First-principles data

Within DFT-PBEsol, Sn2PbSi in No. 11 is found to have an enthalpy of formation of 0.21 eV/atom.

Within DFT (LDA), Fe3Rh4In in No. 47 (remark: doubtful: it includes the strain energy of another functional's geometry) is found to have an enthalpy of formation of 0.04 eV/atom.

Within DFT (LDA), Mo2TiSe6 in P-3m1 (remark: doubtful: it includes the strain energy of another functional's geometry) is found to have an enthalpy of formation of -0.68 eV/atom.

ScBa2TaO6 in Pmm2 was studied in DFT (LDA) (remark: doubtful: it includes the strain energy of another functional's geometry), where its enthalpy of formation equals -3.51 eV/atom.

NiO8ICl in No. 146 was studied in DFT (LDA) (remark: doubtful: it includes the strain energy of another functional's geometry), where its enthalpy of formation equals -0.24 eV/atom.

double perovskite Cs2NaScF6 was studied in DFT-PBEsol, where its enthalpy of formation equals -3.34 eV/atom.

Within MACE-MPA-0 (machine-learned potential), HfZrN2 in No. 59 is found to have an enthalpy of formation of -1.75 eV/atom.

When FeSi (P213) is measured, the formation enthalpy is -80.33 kJ/mol (298 K). Within RPBE, iron monosilicide (FeSi) in No. 194 is found to have an enthalpy of formation of 0.24 eV/atom.

AgAl in No. 166 (relaxed from R-3m) was studied in LAK (remark: doubtful: it includes the strain energy of another functional's geometry), where its enthalpy of formation equals 0.06 eV/atom.

Zr3NbTi4Si8 in No. 25 was studied in revPBE, where its enthalpy of formation equals -0.48 eV/atom.

Within PBE+D3(BJ), Cu2SbBr in No. 156 is found to have an enthalpy of formation of 0.04 eV/atom.

Within DFT-PBE, Nb2ZrN3 in P-3m1 is found to have an enthalpy of formation of -1.31 eV/atom.

Within DFT-r2SCAN, SrTiN2 in No. 187 is found to have an enthalpy of formation of -0.52 eV/atom.

YCuNi4 in No. 65 was studied in DFT-PBE (remark: doubtful: it includes the strain energy of another functional's geometry), where its enthalpy of formation equals -0.28 eV/atom.

Within DFT-PBE, Ru2Ni2Cd3B2 in No. 123 is found to have an enthalpy of formation of 0.04 eV/atom.

lead hafnium oxide (PbHfO3) in No. 87 was studied in DFT-PBEsol (remark: doubtful: it includes the strain energy of another functional's geometry), where its enthalpy of formation equals -2.66 eV/atom.